- Na2LiGaI4 [I4/mmm, #139]: MN15-L computed bandgap 2.12 eV